| formula | space group | method | maximum atom-resolved spin moment [μB] |
|---|---|---|---|
| CrTaO4 | Cmmm | DFT (PBE) | 2.786 |